DFT results

HSE06 on r2SCAN geometries run on amorphous 2:1:1 indium-gallium-zinc oxide, O atom (bonded to 2 In, 1 Ga and 1 Zn; 3.78 Å from the defect) at interstitial H (charge +1; as a hydroxyl; nearest metals Ga at 2.3 Å, Zn at 2.5 Å, In at 2.7 Å, Ga at 2.7 Å and Zn at 2.8 Å) (remark: such values missed their lab check; a learned potential made the glass) finished: ¹⁷O NMR quadrupolar coupling parameter C_Q = -3.08 MHz
r²SCAN run on amorphous phase of InGaZnO4 (270 K/ps quench), O atom (bonded to 1 In and 3 Zn; 2.85 Å from the defect) at interstitial H (charge +1; as a hydroxyl; nearest metals Ga at 2.4 Å, Zn at 2.4 Å, Zn at 2.6 Å, Zn at 2.9 Å and Zn at 3.2 Å) (remark: such values missed their lab check; a learned potential made the glass) finished: ¹⁷O NMR quadrupolar coupling parameter C_Q = 1.13 MHz, η (EFG) = 0.44
HSE06 on r2SCAN geometries run on amorphous In-Ga oxide (In:Ga = 3:1), O atom (bonded to 3 In and 1 Ga; 2.64 Å from the defect) at an O vacancy (charge +2; the missing O was bonded to 1 In and 2 Ga; nearest metals Ga at 2.1 Å, In at 2.3 Å, Ga at 2.8 Å, In at 3.4 Å and Ga at 3.4 Å) (remark: such values missed their lab check; a learned potential made the glass; includes a lasting rearrangement of the glass) finished: ¹⁷O NMR quadrupolar coupling parameter C_Q = 2.93 MHz
HSE06 on r2SCAN geometries run on amorphous In-Zn-O with In:Zn = 1:1, O atom (bonded to 2 In and 3 Zn; 3.18 Å from the defect) at an O vacancy holding one H (charge -1; as H on metal; the missing O was bonded to 2 In and 1 Zn; nearest metals In at 1.6 Å, In at 1.8 Å, Zn at 2.3 Å, In at 3.2 Å and In at 3.3 Å) (remark: such values missed their lab check; a learned potential made the glass; the structure isn't a minimum in HSE06; it may ionize in a larger cell; metals trap two of the electrons, and in HSE06 such forms are almost never as stable as charge +1) finished: ¹⁷O NMR quadrupolar coupling parameter C_Q = -1.98 MHz
LAK on r2SCAN geometries run on amorphous In-Ga-Zn oxide (In:Ga:Zn = 1:1:2), O atom (bonded to 1 Ga and 2 Zn; 2.93 Å from the defect) at an O vacancy holding one H (charge -1; as H on metal; the missing O was bonded to 2 Ga and 1 Zn; nearest metals In at 1.8 Å, Zn at 2.1 Å, Ga at 2.7 Å, In at 3.0 Å and Ga at 3.1 Å) (remark: such values missed their lab check; a learned potential made the glass; it may ionize in a larger cell; metals trap two of the electrons, and in HSE06 such forms are almost never as stable as charge +1; the sign means little, as η is near 1) finished: ¹⁷O NMR quadrupolar coupling parameter C_Q = -3.98 MHz
HSE06 on r2SCAN geometries run on amorphous 1:4:1 indium-gallium-zinc oxide, O atom (bonded to 1 In and 3 Ga; to 1 In and 2 Ga without the defect; 2.70 Å from the defect) at an O vacancy (charge +2; the missing O was bonded to 1 In and 2 Ga; nearest metals Ga at 2.1 Å, Ga at 2.3 Å, Ga at 2.5 Å, In at 2.9 Å and Ga at 2.9 Å) (remark: such values missed their lab check; a learned potential made the glass) finished: ¹⁷O NMR quadrupolar coupling parameter C_Q = 4.72 MHz
r2SCAN with semicore states run on amorphous 2:2:1 indium-gallium-zinc oxide, O atom (bonded to 3 In and 1 Ga at 1.89 to 2.32 Å), undefected host, quenched structure no. 7 (remark: such values missed their lab check; a learned potential made the glass) finished: ¹⁷O NMR quadrupolar coupling parameter C_Q = -2.90 MHz
HSE06 on r2SCAN geometries run on amorphous 5:1:3 indium-gallium-zinc oxide, O atom (bonded to 3 In at 2.06 to 2.18 Å), undefected host, quenched structure no. 3 (remark: such values missed their lab check; a learned potential made the glass) finished: ¹⁷O NMR quadrupolar coupling parameter C_Q = 5.17 MHz